First-principles data

At the rev-vdW-DF2 level, the reaction Si3H8* → SiH3SiH2* + SiH3* on Co/Si-terminated CoSi(100) precovered with 1.3 iPr-amd per nm² (1.56 nm² cell, iPr-amd: N,N'-diisopropylacetamidinate) (remark: this method missed its lab check on clean surfaces' barriers) shows a reverse Ea relative to isolated adsorbed products of 1.26 eV and an ETS − E(gas-phase reactant) of -2.80 eV. According to r2SCAN meta-GGA, an interstitial O2 molecule in 1:3:2 amorphous In-Ga-Zn oxide (ratio In:Ga:Zn) (charge -1, as a superoxide ion, with O bonded to Zn at 2.05 Å, In at 2.50 Å, and O bonded to Ga at 2.19 Å) (remark: a learned potential made the glass) has a bond length d(O-O) of 1.328 Å, a largest harmonic vibrational wavenumber with only the defect atoms free to move of 1160 cm⁻¹ and an average Bader charge of those O atoms of -0.40 e.